We ran RPBE on r2SCAN+rVV10 geometries on (0001)-oriented wurtzite Al0.67Sc0.33N between short-circuited titanium-terminated TiN(111) electrodes (8 cation planes thick, ordered alloy with zigzag chains of the rarer cation, rock-salt TiN strained to fit the film, single domain, with Al in place of the metal of the electrode's first plane at its top interface, polarized toward the top interface) (remark: the same calculation in HSE06 missed its lab check; the electrode is strained by up to 5.6%) and found that its electron barrier Φ_e at the interface with negative bound polarization charge is 0.57 eV, its n-type SBH (polarization into the interface) is 1.46 eV, its hole SBH at the interface on the tail side of the polarization vector is 2.47 eV and its φ_Bp at the interface where P points from the film into the electrode is 1.58 eV.